compound & symmetry & system & functional & remark & result \\
\hline
gallium zinc oxide (amorphous, 5 Ga per 1 Zn) & - & Ga atom (with a share of the trapped electrons; neighbours O at 1.90, 1.90 and 2.05 Å; nearest metal Ga at 2.55 Å; 1.69 Å from the defect) at an O vacancy (charge 0; the missing O was bonded to 3 Ga; nearest metals Ga at 1.5 Å, Ga at 1.7 Å, Ga at 2.9 Å, Ga at 3.0 Å and Zn at 3.5 Å) & HSE06 on r2SCAN geometries & such values missed their lab check; a learned potential made the glass & ⁷¹Ga quadrupole coupling C_Q (eQV_zz/h) 26.4 MHz; quadrupole asymmetry parameter η 0.86 \\
Os$_{2}$Al$_{3}$ & I4/mmm, tetragonal & free-standing (110) nanofilm (thickness 0.88 nm), 4 atomic layers thick, [1-1-1] transport direction, T = 300 K & RPBE on rescaled r2SCAN geometries & not checked against measurements & conductance per unit width in the ballistic limit 6.09 G₀/nm; ballistic electrical conductance divided by cross-section area 0.530 ×10¹⁵ S/m²; ballistic conductance per unit area normalised by its bulk value 1.77; conductivity normalised by its bulk value at the same constant τ 1.34 \\
reaction Ir(Me-amd)(CO)2* → Ir(Me-amd)(CO)* + CO* on Ir(111) precovered with 7.4 O per nm² & - & 1.61 nm² cell, Me-amd: N,N'-dimethylacetamidinate & RPBE//rev-vdW-DF2 & the barrier may be too high, as the path starts above the reactants' lowest state & apparent activation energy relative to the gas-phase reactant 1.34 eV; transition-state energy relative to that on the clean surface, both referenced to the gas phase 1.98 eV \\
BAs & F-43m & interstitial Be at the B core of the 90° Shockley partial, Burgers vector 1/6⟨112⟩, line along ⟨110⟩, glide plane (111), core structure: glide set, with the double-period reconstruction, one defect per 13.5 Å of line & r²SCAN & this method missed its lab check in Si; the clean dislocation would itself be charged; includes the potential of a charged line, which depends on the cell & defect–dislocation binding energy for q = +2, positive for attraction 1.71 eV \\
fluorinated rutile SnO$_{2}$ (110) facet with 9.3 × 10¹⁴ F atoms/cm² & - & ligand transfer F* + HBr → Br* + HF, which hands Br to a top Sn atom (originally bonded to 5 O and 1 F), 1.29 nm² surface cell & rev-vdW-DF2//r2SCAN+rVV10 & r2SCAN+rVV10 missed its lab check on barriers; sensitive to the slab's thickness & activation energy from the adsorbed state 0.83 eV; TS energy relative to separated reactants 0.50 eV; activation energy of the reverse reaction, measured from the adsorbed products 1.18 eV \\
LaF$_{3}$(0001) slab & - & reaction La* + 3 F* + 2 CH3SH(g) → La vacancy + LaF(SCH3)2(g) + 2 HF(g) at a top La atom (originally bonded to 9 F), 1.33 nm² surface cell & r2SCAN+rVV10 & this method missed its lab check on which materials etch & ΔE$_{rxn}$ per atom removed (overall reaction) 8.14 eV \\
dimerized Si(100) (2×1) with a monolayer of H, one on each dimer atom & - & C atom (in C5H5; bonded to H and 2 C, and to Si of the surface) of the adsorbed product of the step Si-H* + CoCp2 → Si-C5H5* + CoH(C5H5), coverage 0.85 × 10¹⁴ cm⁻² & PBEsol ΔSCF on r2SCAN+rVV10 geometries & not checked against measurements; the product may have lower forms & ΔE$_{B}$(C 1s) relative to C bound to 4 H in CH$_{4}$(g) -1.71 eV \\
IrSi & Pnma & He migration by the interstitial mechanism, on the way He takes a site of Si and pushes that atom out & PBEsol on rescaled r2SCAN geometries & not checked against measurements; one hop wasn't confirmed by a DFT saddle, so a barrier may be higher & E$_{m}$ along [010] (no ZPE) 1.07 eV; diffusion barrier along [010] with r2SCAN zero-point correction 1.01 eV \\
low-cristobalite SiO$_{2}$ (101) facet terminated by single silanols at 4.9/nm² & - & Si atom (in C3H9O4Si; bonded to 2 O and C, and to O of the surface) of the adsorbed product of the step O-SiHMe(OEt)* + O3 → O-SiMe(OEt)(OOOH)* (earlier: SiHMe(OEt)2 binds at O-H and loses OEt as EtOH), coverage 0.61 × 10¹⁴ cm⁻² & r2SCAN on r2SCAN+rVV10 geometries & the product may have lower forms & Bader charge on Si in the ground state 3.09 e; Bader charge on core-ionised Si, counting the hole's positive charge 2.96 e; Bader electrons gained by the adsorbate upon core-hole creation (overestimates the charge transfer) 0.22 \\
N DB with two Ga back bonds and one Al back bond near the Si$_{3}$N$_{4}$/Al$_{0.25}$Ga$_{0.75}$N interfaces on the polar faces & - & 0.9 Å into the Al0.25Ga0.75N from interface 2, the N face, (000-1), of Al0.25Ga0.75N against Si3N4, total charge 0, reaction: N-H + H′2 → N-H′ + HH′ & r²SCAN & one path at one site in one model; only H's modes are counted; not checked against measurements & zero-point energy contribution to the forward reaction barrier for hydrogen (¹H) -0.083 eV; ZPE correction to the forward barrier (D) -0.059 eV; ZPVE correction to the reverse reaction barrier with H -0.084 eV; zero-point energy correction to the reverse barrier for deuterium -0.059 eV; ΔZPE of reaction for H 0.001 eV; zero-point vibrational energy (ZPVE) correction to the energy of reaction, deuterium case 0.001 eV \\
O3 adsorbed on bare Au(111) & - & coverage 0.86 per nm², intact & r2SCAN+rVV10 & this method missed its lab check; the real surface's reconstruction is left out & ΔE$_{ads}$ (negative means binding) -1.37 eV \\
surface-hydroxylated (0001) α-Al$_{2}$O$_{3}$ (areal density of bridging OH = 15.3 nm⁻²) & - & Cl atom (in Cl3Ta; bonded to Ta; accepting an H bond from O; one of 2 alike) of the adsorbed product of the step O-H* + O-TaCl4* → (O)2TaCl3* + HCl (earlier: TaCl5 binds at O-H and loses Cl as HCl), coverage 0.73 × 10¹⁴ cm⁻² & PBEsol ΔSCF on r2SCAN+rVV10 geometries & not checked against measurements; the product may have lower forms & Cl 2p3/2 core-level shift vs. the mean of the 5 Cl atoms bonded to Ta in gas-phase TaCl$_{5}$ -3.35 eV \\